Calculated properties

Within r2SCAN with HSE06 band edges, a Bi substitutional on Al in Al7BN8 (#8) (alloy with ordered site occupancy, 4b crystallographic site with 4 adjacent nitrogen atoms, 1.88 Å away on average) (remark: spin-orbit coupling matters here, and is left out; the host's gap may be too narrow) is found to have an ε(2+/+) − Ev of 1.62 eV, an Ec − ε(2+/+) of 3.47 eV, an ε(+/0) − Ev of 2.12 eV and an Ec − ε(+/0) of 2.97 eV.